DFT results

triclinic RbScTeSe (P1, triclinic)
functional: HSE06
remark: doubtful: it includes the strain energy of another functional's geometry
excess enthalpy over a mechanical mixture of R-3m RbScTe₂ and R-3m RbScSe₂: 16.58 meV atom⁻¹